Simulation summary

NpAl2 (Fd-3m), neutral nitrogen interstitial (N_{i}), 24-atom supercell, Np-rich conditions by MACE-MPA-0 (machine-learned potential) => ΔE_f -1.35 eV
Rh2ZnIn2 (P4/mbm), neutral zinc-on-indium antisite (Zn_{In}), vs. pure elements, 30 atoms/cell by PET-OMAD-S (machine-learned potential) => ΔE_f 0.28 eV
ordered Ba0.5Ca0.5CuSi (P-3m1), neutral calcium vacancy (V_{Ca}), vs. pure elements, 24 atoms/cell by optPBE-vdW (remark: doubtful: it includes the strain energy of another functional's geometry) => ΔE_f 3.64 eV
ordered Si0.5Sn0.5 (Pmm2), neutral silicon vacancy (V_{Si}) (site 3 of 6), 24-atom supercell, Si-rich conditions by DFT (r2SCAN) (remark: doubtful: a label or description may not fit the structure that was computed) => ΔE_f 0.84 eV
Y6Zn5Sn (Immm), neutral boron interstitial (B_{i}), vs. pure elements, 24 atoms/cell by PET-MAD-S 1.6 (machine-learned potential) => ΔE_f 0.79 eV
Pt4Ni3Al2 (C2/m), neutral aluminum-on-nickel antisite (Al_{Ni}) (next to 3 Al, 3 Ni and 6 Pt), vs. pure elements, 36 atoms/cell by PET-OMat-S (machine-learned potential) => ΔE_f -1.49 eV
orthorhombic perovskite YbCrO3, neutral lithium interstitial (Li_{i}), vs. pure elements, 40 atoms/cell by DFT (r2SCAN) (remark: doubtful: it includes the strain energy of another functional's geometry) => ΔE_f 1.89 eV
Ta2Fe3Sn (P63/mmc), neutral Ta vacancy, 36-atom cell, from the pure elements by mBEEF (remark: doubtful: it includes the strain energy of another functional's geometry) => ΔE_f 2.60 eV
ordered Ga0.5Al0.5Te0.5Se0.5 (P3m1), neutral selenium-on-gallium antisite (Se_{Ga}) (next to 1 Al and 3 Te), vs. pure elements, 48 atoms/cell by r²SCAN+D4 (remark: doubtful: it includes the strain energy of another functional's geometry) => ΔE_f 1.80 eV
RbAuI4O12 (P1), neutral oxygen vacancy (V_{O}) (site 3 of 6), vs. pure elements, 36 atoms/cell by DFT (PBEsol) (remark: doubtful: it relaxed to a cell whose proportions differ from the given one's by over 8%) => ΔE_f 1.63 eV
Y2PtAl6Ge4 (R-3m), neutral Pt vacancy, 52-atom cell, from the pure elements by hybrid DFT (HSE06) (remark: doubtful: it includes the strain energy of another functional's geometry) => ΔE_f 5.13 eV
CaIn2TiO6 (R3), neutral Ti vacancy, 40-atom cell, from the pure elements by N12 (remark: doubtful: it includes the strain energy of another functional's geometry) => ΔE_f 14.84 eV
ordered CdSe0.6Te0.4 (I-4m2), neutral cadmium vacancy (V_{Cd}) (site 2 of 3), vs. pure elements, 30 atoms/cell by DFT (PBEsol) => ΔE_f 3.19 eV
MgRuNiGa (F-43m), neutral magnesium-on-gallium antisite (Mg_{Ga}), vs. pure elements, 32 atoms/cell by hybrid DFT (HSE06) (remark: doubtful: it includes the strain energy of another functional's geometry) => ΔE_f 1.24 eV
ordered Cd0.25Zn0.75O (R-3m), neutral zinc-on-cadmium antisite (Zn_{Cd}), vs. pure elements, 32 atoms/cell by BLYP (remark: doubtful: it includes the strain energy of another functional's geometry) => ΔE_f -1.06 eV
NaSr3TaO6 (R-3c), neutral sodium vacancy (V_{Na}), vs. pure elements, 44 atoms/cell by hybrid DFT (HSE06) (remark: doubtful: it includes the strain energy of another functional's geometry) => ΔE_f 4.12 eV
BaRhAl6 (P4/mmm), neutral rhodium vacancy (V_{Rh}), vs. pure elements, 32 atoms/cell by optPBE-vdW => ΔE_f 3.10 eV
BN (F-43m), neutral fluorine interstitial (F_{i}), 54-atom supercell, B-rich conditions by DFT (r2SCAN) => ΔE_f 9.97 eV
ordered Sr0.25Ca0.75Zn2 (Cm), neutral zinc vacancy (V_{Zn}) (site 2 of 4), vs. pure elements, 36 atoms/cell by MACE-MPA-0 (machine-learned potential) => ΔE_f 1.06 eV
Pb7SeTe6 (P-1), neutral Se-on-Te antisite (site 2 of 3), 28-atom cell, from the pure elements by DFT (r2SCAN) => ΔE_f -0.25 eV
Li4Cl3Br (Pm-3m), neutral Li vacancy (next to 6 Cl), 32-atom cell, from the pure elements by PBEsol+D3 => ΔE_f 5.08 eV
ordered BiSbSe1.5Te1.5 (C2/m), neutral bismuth-on-selenium antisite (Bi_{Se}) (6-fold site), vs. pure elements, 30 atoms/cell by PBEsol+D3(BJ) (remark: doubtful: it includes the strain energy of another functional's geometry) => ΔE_f 1.41 eV
Ag3NbSe2Te2 (Cmm2), neutral silver-on-niobium antisite (Ag_{Nb}), vs. pure elements, 32 atoms/cell by DFT (PBEsol) (remark: doubtful) => ΔE_f 4.32 eV
TiCo6Al5 (Cmmm), neutral Al-on-Co antisite (next to 7 Al and 1 Ti), 36-atom cell, from the pure elements by DFT (r2SCAN) (remark: doubtful: the cells may be in different spin or electronic states, so their differences needn't come from the stated change) => ΔE_f 0.75 eV